Calculated properties

HgZnTe2 [Pmn21] by r2SCAN+rVV10 -> elastic constant C44 25.6 GPa, elastic constant C55 26.0 GPa, elastic constant C66 10.8 GPa
monoclinic Ca6Pt2N [P21/c, #14] by r2SCAN meta-GGA -> elastic constant C44 29.9 GPa, elastic constant C55 20.9 GPa, elastic constant C66 24.2 GPa, elastic constant C15 -2.2 GPa, elastic constant C25 -1.4 GPa, elastic constant C35 1.8 GPa
orthorhombic Ti3AlO [Cmcm, #63] by r2SCAN meta-GGA -> elastic constant C11 270 GPa, elastic constant C12 111 GPa, elastic constant C13 114 GPa, elastic constant C22 264 GPa, elastic constant C23 88.4 GPa, elastic constant C33 238 GPa
monoclinic ZrSiAs2 [Pm, #6] by r2SCAN meta-GGA -> elastic constant C46 -2.1 GPa
Sr2Mg3Pd2 [C2/m] by r2SCAN meta-GGA -> elastic constant C44 27.8 GPa, elastic constant C55 20.0 GPa, elastic constant C66 24.9 GPa, elastic constant C15 3.2 GPa, elastic constant C25 1.8 GPa, elastic constant C35 4.4 GPa
C13H9N5O5Zn [C2/c] by r2SCAN+rVV10 -> elastic constant C46 -8.7 GPa
tetragonal CaRhIn6 [P4/mmm, #123] by r2SCAN meta-GGA -> elastic constant C11 91.9 GPa, elastic constant C12 36.6 GPa, elastic constant C13 48.2 GPa, elastic constant C33 90.3 GPa, elastic constant C44 20.5 GPa, elastic constant C66 24.4 GPa
orthorhombic Y2MgIr2 [Immm, #71] by r2SCAN meta-GGA -> elastic constant C44 27.7 GPa, elastic constant C55 47.3 GPa, elastic constant C66 24.6 GPa
K4Mg3H10 [I4/mmm] by r2SCAN meta-GGA -> elastic constant C11 62.4 GPa, elastic constant C12 16.9 GPa, elastic constant C13 15.0 GPa, elastic constant C33 55.5 GPa, elastic constant C44 23.0 GPa, elastic constant C66 36.9 GPa
monoclinic BiPaS4 [C2/m, #12] by r2SCAN+rVV10 -> elastic constant C44 32.9 GPa, elastic constant C55 24.6 GPa, elastic constant C66 13.0 GPa, elastic constant C15 -10.9 GPa, elastic constant C25 -6.8 GPa, elastic constant C35 -27.0 GPa
trigonal YMgAlGe2 [P3m1, #156] by r2SCAN meta-GGA -> elastic constant C11 142 GPa, elastic constant C12 43.2 GPa, elastic constant C13 36.5 GPa, elastic constant C33 130 GPa, elastic constant C44 56.8 GPa, elastic constant C14 5.8 GPa
tetragonal LaIr2SnGe [P4/nmm, #129] by r2SCAN meta-GGA -> elastic constant C11 201 GPa, elastic constant C12 116 GPa, elastic constant C13 116 GPa, elastic constant C33 213 GPa, elastic constant C44 44.8 GPa, elastic constant C66 25.6 GPa
trigonal Ba2Mn2F11 [P32, #145] by r2SCAN+U -> elastic constant C11 60.9 GPa, elastic constant C12 25.1 GPa, elastic constant C13 29.2 GPa, elastic constant C33 77.6 GPa, elastic constant C44 21.4 GPa, elastic constant C14 2.5 GPa
monoclinic Tl4VF7 [C2/m, #12] by r2SCAN+U -> elastic constant C46 -1.8 GPa
Y3Pt2Ga4 [C2/m] by r2SCAN meta-GGA -> elastic constant C46 -4.6 GPa
orthorhombic TlScP2S6 [Fdd2, #43] by r2SCAN+rVV10 (remark: elastically unstable) -> elastic constant C11 14.9 GPa, elastic constant C12 12.0 GPa, elastic constant C13 20.3 GPa, elastic constant C22 21.8 GPa, elastic constant C23 14.5 GPa, elastic constant C33 58.4 GPa
rhombohedral YRh4CuSn2 [R-3m, #166] by r2SCAN meta-GGA -> elastic constant C11 264 GPa, elastic constant C12 136 GPa, elastic constant C13 110 GPa, elastic constant C33 159 GPa, elastic constant C44 40.7 GPa, elastic constant C14 -24.3 GPa
triclinic Mg2HfVO6 [P1, #1] by r2SCAN+U -> elastic constant C45 4.6 GPa, elastic constant C46 -0.4 GPa, elastic constant C56 7.5 GPa
monoclinic Pt8Si2B [C2/m, #12] by r2SCAN meta-GGA -> elastic constant C44 31.5 GPa, elastic constant C55 77.5 GPa, elastic constant C66 123 GPa, elastic constant C15 -21.0 GPa, elastic constant C25 -54.1 GPa, elastic constant C35 70.5 GPa
monoclinic Na3AlSe3 [P21/c, #14] by r2SCAN+rVV10 -> elastic constant C44 11.3 GPa, elastic constant C55 13.9 GPa, elastic constant C66 8.4 GPa, elastic constant C15 -1.0 GPa, elastic constant C25 5.3 GPa, elastic constant C35 0.0 GPa
PdGeS3 [Cmc21] by r2SCAN+rVV10 -> elastic constant C44 17.8 GPa, elastic constant C55 24.9 GPa, elastic constant C66 0.0 GPa
AuPS4 [P-1] by r2SCAN+rVV10 -> elastic constant C45 -16.1 GPa, elastic constant C46 -13.2 GPa, elastic constant C56 11.1 GPa
ThTc2Si2 [I4/mmm] by r2SCAN meta-GGA -> elastic constant C11 181 GPa, elastic constant C12 167 GPa, elastic constant C13 135 GPa, elastic constant C33 185 GPa, elastic constant C44 53.9 GPa, elastic constant C66 58.1 GPa
triclinic C6H5Cl3Se [P-1, #2] by r2SCAN+rVV10 -> elastic constant C11 25.7 GPa, elastic constant C12 11.3 GPa, elastic constant C13 3.8 GPa, elastic constant C22 19.9 GPa, elastic constant C23 9.3 GPa, elastic constant C33 22.7 GPa